Within r²SCAN+rVV10, Fm-3m GeTe(111) on P-3m1 SnS2(0001) is found to have an ideal work of separation of 0.279 J/m2, a minimum interfacial distance of 2.78 Å and an interface dipole of -0.552 eV. Within r²SCAN+rVV10, Pd(001) on Mo-ended MoC(0001) (tungsten carbide structure) is found to have an ideal work of separation of 5.14 J/m2, a metal–substrate work of adhesion W_a (not exceeding 2σ_metal) of 4.20 J/m2, a contact angle θ of 0 ° and a vertical distance across the interface of 2.09 Å. a rhombohedral Ga2O3(0001)/rhombohedral GeSb2Te4(0001) junction was studied in r²SCAN+rVV10, where its ideal work of separation equals 0.438 J/m2, its minimum interfacial distance equals 2.89 Å and its interface dipole equals 0.906 eV. Within r²SCAN+rVV10, a tetragonal CuInSe2(103)/tetragonal AgInSe2(101) junction is found to have an ideal work of separation of 0.690 J/m2, a minimum interfacial distance of 2.42 Å and an interface dipole of 0.239 eV. a cubic LaSb(100)/orthorhombic ZrO2(100) junction was studied in r²SCAN+rVV10 (remark: this method failed a lab check: work of separation), where its ideal work of separation equals 1.03 J/m2. a monoclinic Cu2SiSe3(010)/orthorhombic Ba2ZnAs2(010) junction was studied in r²SCAN+rVV10, where its ideal work of separation equals 0.687 J/m2, its minimum interfacial distance equals 2.41 Å and its interface dipole equals 2.20 eV. Within r²SCAN+rVV10, a tetragonal BaTiO3(210)/rhombohedral RbNdS2(10-14) junction is found to have an ideal work of separation of 1.29 J/m2, a minimum interfacial distance of 2.40 Å and an interface dipole of 0.218 eV. Within r²SCAN+rVV10, a cubic SiC2N4(110)/cubic BeS(110) junction is found to have an ideal work of separation of 0.815 J/m2, a minimum interfacial distance of 1.58 Å and an interface dipole of -0.0957 eV. Within r²SCAN+rVV10, the orthorhombic perovskite-structured CaZrO3(001)/In(101) interface (remark: this method failed a lab check: a work of adhesion's change between two substrates) is found to have an ideal work of separation of 0.730 J/m2, a metal–substrate work of adhesion W_a (not exceeding 2σ_metal) of 0.728 J/m2 and a contact angle θ of 65.8 °. a cubic Cu(111)/tetragonal AlGaAs2(100) [zincblende (110)] junction, coincidence cell 3 was studied in r²SCAN+rVV10 (remark: this method failed a lab check: work of separation), where its ideal work of separation equals 1.75 J/m2. P21/m ZrSe3(001) on P4/nmm SnO(001) was studied in r²SCAN+rVV10, where its ideal work of separation equals 0.263 J/m2, its minimum interfacial distance equals 3.93 Å and its interface dipole equals 0.424 eV. Within r²SCAN+rVV10, a tetragonal Sn(100)/cubic PdCu3(110) junction, coincidence cell 2 is found to have an ideal work of separation of 2.58 J/m2, a minimum interfacial distance of 2.56 Å and a contact potential difference of -0.316 eV. an orthorhombic InGaN2(100) [wurtzite (11-20)]/tetragonal BaSrTi2O6(110) [perovskite (100)] junction was studied in r²SCAN+rVV10, where its ideal work of separation equals 2.76 J/m2, its minimum interfacial distance equals 1.98 Å and its interface dipole equals -0.559 eV. Cm ScAl3N4(010) [wurtzite (11-20)] on Cmcm Ta3N5(110) was studied in r²SCAN+rVV10, where its ideal work of separation equals 2.01 J/m2, its minimum interfacial distance equals 1.98 Å and its interface dipole equals -0.610 eV. Within r²SCAN+rVV10, R-3m YOF(0001) on P-6m2 GaSe(0001) is found to have an ideal work of separation of 0.364 J/m2, a minimum interfacial distance of 3.27 Å and an interface dipole of 0.251 eV. Within r²SCAN+rVV10, Fm-3m TiN(100) on I4/mmm WSi2(001), fit 2 is found to have an ideal work of separation of 1.98 J/m2, a minimum interfacial distance of 1.87 Å and a contact potential difference of -1.81 eV.